First-principles data

formula	symmetry	method	result
orthorhombic La-Ag-Al compound La2Ag3Al5	Ibam	DFT (r2SCAN)	ε″ (interband, 3 eV) 12; ε″ (interband, 5 eV) 7.3
tetragonal Pt-Au-Be compound Pt3AuBe2	P4/mmm	DFT (r2SCAN)	ε″ (interband, 3 eV) 11; ε″ (interband, 5 eV) 5.8
monoclinic InSnSb (indium tin antimonide)	Cm	r2SCAN+rVV10	ε″ (interband, 0.5 eV) 109; ε″ (interband, 0.75 eV) 78; ε″ (interband, 1 eV) 69; ε″ (interband, 1.25 eV) 61; ε″ (interband, 1.5 eV) 47; ε″ (interband, 2 eV) 31
tetragonal Li4Ir2GaSi (lithium iridium gallium silicide)	P-4m2	DFT (r2SCAN)	ε″ (interband, 3 eV) 9.6; ε″ (interband, 5 eV) 3.1
Ca2Ag3Al5	P-4m2	DFT (r2SCAN)	ε″ (interband, 0.5 eV) 70; ε″ (interband, 0.75 eV) 38; ε″ (interband, 1 eV) 25; ε″ (interband, 1.25 eV) 16; ε″ (interband, 1.5 eV) 15; ε″ (interband, 2 eV) 26
monoclinic Mo-Ni-Pt compound Mo2Ni5Pt2	C2/m	DFT (r2SCAN)	ε″ (interband, 0.5 eV) 120; ε″ (interband, 0.75 eV) 81; ε″ (interband, 1 eV) 55; ε″ (interband, 1.25 eV) 54; ε″ (interband, 1.5 eV) 50; ε″ (interband, 2 eV) 46
orthorhombic Ni3IrSi2 (nickel iridium silicide)	Pmc21	DFT (r2SCAN)	ε″ (interband, 0.5 eV) 24; ε″ (interband, 0.75 eV) 36; ε″ (interband, 1 eV) 39; ε″ (interband, 1.25 eV) 30; ε″ (interband, 1.5 eV) 27; ε″ (interband, 2 eV) 18
Ca2MgAg	P4/mmm	DFT (r2SCAN)	ε″ (interband, 3 eV) 4.1; ε″ (interband, 5 eV) 2.5
alpha-tantalum hemicarbide	-	DFT (r2SCAN)	ε″ (interband, 3 eV) 16; ε″ (interband, 5 eV) 12
tetragonal Sr-Mg-Zn-Al compound Sr2Mg3Zn4Al	P-4m2	DFT (r2SCAN)	ε″ (interband, 3 eV) 9.2; ε″ (interband, 5 eV) 2.9
orthorhombic YAu2Ge (yttrium gold germanide)	Cmcm	DFT (r2SCAN)	ε″ (interband, 3 eV) 14; ε″ (interband, 5 eV) 7.3
Ti2RhSi2	C2/m	DFT (r2SCAN)	ε″ (interband, 0.5 eV) 54; ε″ (interband, 0.75 eV) 35; ε″ (interband, 1 eV) 34; ε″ (interband, 1.25 eV) 31; ε″ (interband, 1.5 eV) 27; ε″ (interband, 2 eV) 22
hexagonal La6Ni4RuAl3Sn	P-6m2	DFT (r2SCAN)	ε″ (interband, 0.5 eV) 72; ε″ (interband, 0.75 eV) 50; ε″ (interband, 1 eV) 39; ε″ (interband, 1.25 eV) 25; ε″ (interband, 1.5 eV) 23; ε″ (interband, 2 eV) 20
orthorhombic MgRuGe2 (magnesium ruthenium germanide)	Cmcm	DFT (r2SCAN)	ε″ (interband, 0.5 eV) 35; ε″ (interband, 0.75 eV) 49; ε″ (interband, 1 eV) 20; ε″ (interband, 1.25 eV) 17; ε″ (interband, 1.5 eV) 18; ε″ (interband, 2 eV) 18
tetragonal Y-Pd-Bi compound Y4Pd15Bi	P4/mmm	DFT (r2SCAN)	ε″ (interband, 0.5 eV) 40; ε″ (interband, 0.75 eV) 31; ε″ (interband, 1 eV) 21; ε″ (interband, 1.25 eV) 16; ε″ (interband, 1.5 eV) 16; ε″ (interband, 2 eV) 19
tetragonal Cr-Rh-Pt compound CrRhPt2	P4/mmm	DFT (r2SCAN)	ε″ (interband, 3 eV) 19; ε″ (interband, 5 eV) 5.7